Simulation summary

At the DFT-r2SCAN level, Sc4AuGeO (Cmcm) shows a permittivity at 633 nm (ε1) of 1.6 and a permittivity at 633 nm (ε2) of 16.
At the DFT-r2SCAN level, YPtZn2Ga (Imm2) shows a permittivity at 633 nm (ε1) of -13 and a permittivity at 633 nm (ε2) of 13.
According to DFT-r2SCAN, NiAsP (P213) has a permittivity at 633 nm (ε1) of 22 and a permittivity at 633 nm (ε2) of 33.
At the DFT-r2SCAN level, BaMg4Sn3 (P4/mmm) shows a permittivity at 633 nm (ε1) of 22 and a permittivity at 633 nm (ε2) of 19.
At the DFT-r2SCAN level, AcRhSiN (P4/nmm) shows a permittivity at 633 nm (ε1) of 4.1 and a permittivity at 633 nm (ε2) of 4.2.
According to DFT-r2SCAN, Ca2RhGa7 (P-4m2) has a permittivity at 633 nm (ε1) of 0.73 and a permittivity at 633 nm (ε2) of 34.
According to DFT-r2SCAN, MgPt6Zn (P4/mmm) has a permittivity at 633 nm (ε1) of -6.8 and a permittivity at 633 nm (ε2) of 24.
According to DFT-r2SCAN, Ca2CuAl (Amm2) has a permittivity at 633 nm (ε1) of -7.9 and a permittivity at 633 nm (ε2) of 8.3.
According to DFT-r2SCAN, Ti3WMn2 (P4/mmm) has a permittivity at 633 nm (ε1) of 0.52 and a permittivity at 633 nm (ε2) of 17.
At the DFT-r2SCAN level, CaSbS3 (Pnma) shows a permittivity at 633 nm (ε1) of 8.5 and a permittivity at 633 nm (ε2) of 9.6.
At the DFT-r2SCAN level, Pd3Pb2Se2 (R-3m) shows a permittivity at 633 nm (ε1) of 6.7 and a permittivity at 633 nm (ε2) of 17.
According to DFT-r2SCAN, Mg2Au2Sb (P4/mbm) has a permittivity at 633 nm (ε1) of -16 and a permittivity at 633 nm (ε2) of 30.
At the DFT-r2SCAN level, Sr2PdZn2P3 (P63/mmc) shows a permittivity at 633 nm (ε1) of 10 and a permittivity at 633 nm (ε2) of 5.4.
According to DFT-r2SCAN, Ca2Au7Ge2 (C2/m) has a permittivity at 633 nm (ε1) of -11 and a permittivity at 633 nm (ε2) of 16.
According to DFT-r2SCAN, ScNi5Al2 (I4/mmm) has a permittivity at 633 nm (ε1) of 0.51 and a permittivity at 633 nm (ε2) of 27.
At the r²SCAN+rVV10 level, HgH (Fddd) shows a permittivity at 633 nm (ε1) of 5.5 and a permittivity at 633 nm (ε2) of 20.
At the DFT-r2SCAN level, YAl (Cmcm) shows a permittivity at 633 nm (ε1) of -3.3 and a permittivity at 633 nm (ε2) of 19.
At the DFT-r2SCAN level, L12 FePd3 (Pm-3m) shows a permittivity at 633 nm (ε1) of -12 and a permittivity at 633 nm (ε2) of 32.
At the DFT-r2SCAN level, Sc4Pd15Bi (P4/mmm) shows a permittivity at 633 nm (ε1) of 16 and a permittivity at 633 nm (ε2) of 26.
According to DFT-r2SCAN, Zr2TiNi2 (Immm) has a permittivity at 633 nm (ε1) of -9.0 and a permittivity at 633 nm (ε2) of 22.
According to DFT-r2SCAN, ScHfSb (I4/mmm) has a permittivity at 633 nm (ε1) of 1.4 and a permittivity at 633 nm (ε2) of 15.
At the DFT-r2SCAN level, TaGe2 (P4/nmm) shows a permittivity at 633 nm (ε1) of 12 and a permittivity at 633 nm (ε2) of 12.
According to r²SCAN+U, Ni2FeO4 (Fd-3m) has a permittivity at 633 nm (ε1) of 3.4 and a permittivity at 633 nm (ε2) of 2.6.
At the DFT-r2SCAN level, W2Mo (Fmmm) shows a permittivity at 633 nm (ε1) of 5.9 and a permittivity at 633 nm (ε2) of 28.